Si0.75Ge0.25(110)/SiO2 heterostructure with the Si0.75Ge0.25 epitaxially strained to Si, Si dangling bond (backed by three Si, a centre of the Pb family) (charge -1; 0.6 Å into the Si0.75Ge0.25 from the interface; nearest its centre are Si at 0.0 Å, Si at 2.3 Å and Si at 2.4 Å) in a stack; PBEsol on HSE06 geometries (remark: atoms' shifts narrowly missed their lab check; one small model of the interface); initial-state Si 2p binding-energy shift caused by the defect (one atom 3.8 Å from the defect's centre, the lower in value of 2 sorts there) -0.39 eV; initial-state Si 2p binding-energy shift caused by the defect (mean over 2 atoms 3.8 Å from the defect's centre, the higher in value of 2 sorts there) -0.33 eV; initial-state O 1s binding-energy shift caused by the defect (one atom 3.9 Å from the defect's centre) -0.33 eV; initial-state O 1s binding-energy shift caused by the defect (one atom 4.0 Å from the defect's centre) -0.35 eV; initial-state Si 2p binding-energy shift caused by the defect (mean over 2 atoms 4.1 Å from the defect's centre) -0.37 eV; initial-state Si 2p binding-energy shift caused by the defect (one atom 4.2 Å from the defect's centre) -0.39 eV
Si4O5N2/Si(001) interface, regular Si-Si bond with added F (charge 0; spin moment 1 μB; 0.9 Å into the Si from the interface; nearest its centre are F at 0.5 Å, Si at 1.9 Å and Si at 2.2 Å) in a stack; PBEsol on HSE06 geometries (remark: atoms' shifts narrowly missed their lab check; one small model of the interface; a bond of the stack has broken); initial-state Si 2p binding-energy shift caused by the defect (mean over 2 atoms 3.2 Å from the defect's centre) -0.02 eV; initial-state O 1s binding-energy shift caused by the defect (one atom 3.2 Å from the defect's centre) -0.09 eV; initial-state Si 2p binding-energy shift caused by the defect (one atom 3.4 Å from the defect's centre) 0.10 eV; initial-state O 1s binding-energy shift caused by the defect (one atom 3.9 Å from the defect's centre) 0.06 eV; initial-state Si 2p binding-energy shift caused by the defect (one atom 3.9 Å from the defect's centre, the lower in value of 2 sorts there) -0.10 eV; initial-state Si 2p binding-energy shift caused by the defect (one atom 3.9 Å from the defect's centre, the higher in value of 2 sorts there) 0.05 eV
HfO2/SiO2 on Si0.75Ge0.25(001) strained to Si, Si dangling bond (backed by two Ge and one O) with B in place of the Si (charge 0; 0.9 Å into the Si0.75Ge0.25 from the Si0.75Ge0.25/SiO2 interface at the channel's lower face; nearest its centre are B at 0.0 Å, O at 1.3 Å and Ge at 2.1 Å) in a stack; PBEsol on HSE06 geometries (remark: atoms' shifts narrowly missed their lab check; one small model of the interface; the alloy is an ordered stand-in); initial-state Si 2p binding-energy shift caused by the defect (one atom 4.4 Å from the defect's centre) -0.05 eV
structural model 3 of SiO2 on (001)-oriented Si, Si vacancy with added H (charge -1; 3.0 Å into the Si from the interface; nearest its centre are H at 0.6 Å, Si at 1.7 Å and Si at 2.1 Å) in a stack; PBEsol on HSE06 geometries (remark: atoms' shifts narrowly missed their lab check; one small model of the interface; atoms move off their sites); initial-state Si 2p binding-energy shift caused by the defect (one atom 1.7 Å from the defect's centre) 0.13 eV; initial-state Si 2p binding-energy shift caused by the defect (one atom 2.1 Å from the defect's centre) -0.47 eV; initial-state Si 2p binding-energy shift caused by the defect (one atom 2.5 Å from the defect's centre) -0.08 eV; initial-state Si 2p binding-energy shift caused by the defect (one atom 2.7 Å from the defect's centre) -0.35 eV; initial-state Si 2p binding-energy shift caused by the defect (one atom 3.2 Å from the defect's centre) 0.49 eV; initial-state O 1s binding-energy shift caused by the defect (one atom 3.5 Å from the defect's centre) -0.37 eV